DFT results

α-quartz SiO₂, aluminum dopant on a silicon site next to an interstitial sodium atom, charge 0, C1 symmetry, atom: the defect's Al, with 4 O as neighbours by HSE06 at r²SCAN's lattice -> highest single-atom vibrational wavenumber with all other atoms frozen 630 cm⁻¹
monoclinic Ga₂O₃, interstitial hydrogen atom next to an interstitial hydrogen atom, charge 0, Cs symmetry, atom: the other of the defect's two H, with 1 H as neighbours by r2SCAN (remark: the structure may be metastable in r2SCAN) -> highest single-atom vibrational wavenumber with all other atoms frozen 3159 cm⁻¹, single-atom vibrational frequency along the axis of intermediate stiffness with all other atoms frozen 885 cm⁻¹, single-atom vibrational frequency in the softest direction with all other atoms frozen 758 cm⁻¹
diamond cubic Si [Fd-3m], interstitial B, charge +1, C3v symmetry, atom: the defect's B, with 5 Si as neighbours by r2SCAN -> highest single-atom vibrational wavenumber with all other atoms frozen 675 cm⁻¹, single-atom vibrational frequency along the axis of intermediate stiffness with all other atoms frozen 396 cm⁻¹, single-atom vibrational frequency in the softest direction with all other atoms frozen 395 cm⁻¹
alpha-Al₂O₃ [No. 167], silicon dopant on an aluminum site, charge +1, C3 symmetry, atom: the defect's Si, with 6 O as neighbours by HSE06 at r²SCAN's lattice -> highest single-atom vibrational wavenumber with all other atoms frozen 533 cm⁻¹
monoclinic HfO₂ [No. 14], zirconium dopant on a hafnium site next to an interstitial nitrogen atom, charge +3, C1 symmetry, atom: the defect's N, with 3 O, 1 Zr and 2 Hf as neighbours by r2SCAN (remark: the structure may be metastable in r2SCAN) -> highest single-atom vibrational wavenumber with all other atoms frozen 912 cm⁻¹, single-atom vibrational frequency along the axis of intermediate stiffness with all other atoms frozen 711 cm⁻¹, single-atom vibrational frequency in the softest direction with all other atoms frozen 647 cm⁻¹
wurtzite GaN, germanium dopant on a gallium site next to an interstitial hydrogen atom, charge 0, Cs symmetry, atom: the defect's H, with 1 Ge and 2 Ga as neighbours by r2SCAN -> highest single-atom vibrational wavenumber with all other atoms frozen 1700 cm⁻¹, single-atom vibrational frequency along the axis of intermediate stiffness with all other atoms frozen 1360 cm⁻¹, single-atom vibrational frequency in the softest direction with all other atoms frozen 1241 cm⁻¹
beta-Si₃N₄, interstitial hydrogen atom, charge -1, Cs symmetry, atom: the defect's H, with 2 Si as neighbours by r2SCAN -> highest single-atom vibrational wavenumber with all other atoms frozen 2054 cm⁻¹, single-atom vibrational frequency along the axis of intermediate stiffness with all other atoms frozen 1777 cm⁻¹, single-atom vibrational frequency in the softest direction with all other atoms frozen 1430 cm⁻¹
4H-SiC, phosphorus dopant on a silicon site next to a vacancy on the silicon sublattice, 4H polytype, charge 0, Cs symmetry, atom: the defect's P, with 4 C as neighbours by RPBE at r²SCAN's lattice (remark: the ground state's spin is unsure) -> highest single-atom vibrational wavenumber with all other atoms frozen 521 cm⁻¹
rutile GeO2 [P42/mnm], Si on Ge's site next to a vacancy of Ge, charge -4, C1 but nearly Cs symmetry, atom: the defect's Si, with 6 O as neighbours by r2SCAN -> highest single-atom vibrational wavenumber with all other atoms frozen 552 cm⁻¹, single-atom vibrational frequency along the axis of intermediate stiffness with all other atoms frozen 517 cm⁻¹, single-atom vibrational frequency in the softest direction with all other atoms frozen 454 cm⁻¹
sinoite (Si₂N₂O), oxygen on the nitrogen site, charge -1, C1 symmetry, atom: the defect's O, with 2 Si as neighbours by r2SCAN -> highest single-atom vibrational wavenumber with all other atoms frozen 962 cm⁻¹, single-atom vibrational frequency along the axis of intermediate stiffness with all other atoms frozen 464 cm⁻¹, single-atom vibrational frequency in the softest direction with all other atoms frozen 310 cm⁻¹
HfZrO₄ [No. 7], carbon dopant on an oxygen site next to an interstitial hydrogen atom, polar orthorhombic phase, Hf and Zr in alternate (001) planes, charge -1, at a 4-fold site of O, C1 symmetry, atom: the defect's C, with 1 H, 2 Hf, 2 Zr and 4 O as neighbours by r2SCAN -> highest single-atom vibrational wavenumber with all other atoms frozen 1022 cm⁻¹, single-atom vibrational frequency along the axis of intermediate stiffness with all other atoms frozen 701 cm⁻¹, single-atom vibrational frequency in the softest direction with all other atoms frozen 578 cm⁻¹
cubic diamond (C), interstitial nitrogen atom, charge +1, C2 but nearly C2v symmetry, atom: the defect's N, with 3 C as neighbours by r2SCAN -> highest single-atom vibrational wavenumber with all other atoms frozen 1451 cm⁻¹, single-atom vibrational frequency along the axis of intermediate stiffness with all other atoms frozen 1104 cm⁻¹, single-atom vibrational frequency in the softest direction with all other atoms frozen 461 cm⁻¹
baddeleyite (ZrO₂), carbon dopant on an oxygen site next to a carbon dopant on an oxygen site, charge +4, at a 3-fold site of O, C1 symmetry, atom: one of the defect's two C, with 1 C, 4 Zr and 5 O as neighbours by r2SCAN -> highest single-atom vibrational wavenumber with all other atoms frozen 1184 cm⁻¹, single-atom vibrational frequency along the axis of intermediate stiffness with all other atoms frozen 482 cm⁻¹, single-atom vibrational frequency in the softest direction with all other atoms frozen 455 cm⁻¹
InGaZnO4 [P2/m], F on O's site, Ga and Zn ordered in rows, charge +1, Cs symmetry, atom: the defect's F, with 1 Zn and 3 In as neighbours by r2SCAN -> highest single-atom vibrational wavenumber with all other atoms frozen 345 cm⁻¹, single-atom vibrational frequency along the axis of intermediate stiffness with all other atoms frozen 268 cm⁻¹, single-atom vibrational frequency in the softest direction with all other atoms frozen 247 cm⁻¹
bixbyite In₂O₃, gallium dopant on an indium site next to an interstitial hydrogen atom, charge +1, C1 symmetry, atom: the defect's H, with 1 O as neighbours by r2SCAN -> highest single-atom vibrational wavenumber with all other atoms frozen 3277 cm⁻¹, single-atom vibrational frequency along the axis of intermediate stiffness with all other atoms frozen 1002 cm⁻¹, single-atom vibrational frequency in the softest direction with all other atoms frozen 886 cm⁻¹
zinc-blende SiGe [No. 216], boron dopant on a germanium site next to an interstitial hydrogen atom, an ordered alloy, charge 0, C3v symmetry, atom: the defect's B, with 1 H and 3 Si as neighbours by r2SCAN -> highest single-atom vibrational wavenumber with all other atoms frozen 581 cm⁻¹, single-atom vibrational frequency along the axis of intermediate stiffness with all other atoms frozen 580 cm⁻¹, single-atom vibrational frequency in the softest direction with all other atoms frozen 524 cm⁻¹
2H-MoS2 [P63/mmc], N on S's site next to interstitial H, 2H polytype, at the measured lattice, charge 0, C3v symmetry, atom: the defect's H, with 1 N as neighbours by r2SCAN -> highest single-atom vibrational wavenumber with all other atoms frozen 3334 cm⁻¹, single-atom vibrational frequency along the axis of intermediate stiffness with all other atoms frozen 850 cm⁻¹, single-atom vibrational frequency in the softest direction with all other atoms frozen 848 cm⁻¹
wurtzite BeO [No. 186], boron dopant on a beryllium site next to a lithium dopant on a beryllium site, charge 0, Cs symmetry, atom: the defect's B, with 4 O as neighbours by r2SCAN -> highest single-atom vibrational wavenumber with all other atoms frozen 902 cm⁻¹, single-atom vibrational frequency along the axis of intermediate stiffness with all other atoms frozen 811 cm⁻¹, single-atom vibrational frequency in the softest direction with all other atoms frozen 795 cm⁻¹
h-BN, nitrogen on the boron site next to an interstitial hydrogen atom, at the measured lattice, charge +1, C3v symmetry, atom: the defect's N, with 1 H and 3 N as neighbours by r2SCAN -> highest single-atom vibrational wavenumber with all other atoms frozen 1083 cm⁻¹, single-atom vibrational frequency along the axis of intermediate stiffness with all other atoms frozen 874 cm⁻¹, single-atom vibrational frequency in the softest direction with all other atoms frozen 871 cm⁻¹
zinc-blende GaAs [F-43m], C on As's site next to interstitial H, charge 0, C3v symmetry, atom: the defect's H, with 1 C as neighbours by r2SCAN -> highest single-atom vibrational wavenumber with all other atoms frozen 2697 cm⁻¹, single-atom vibrational frequency along the axis of intermediate stiffness with all other atoms frozen 727 cm⁻¹, single-atom vibrational frequency in the softest direction with all other atoms frozen 727 cm⁻¹